First-principles data

Be2GeSiAs4 (space group I-4) by HSE06 with spin-orbit coupling → calculated band gap 1.1 eV
NaMoO3 (space group No. 204) by r2SCAN → volume 11 Å³/atom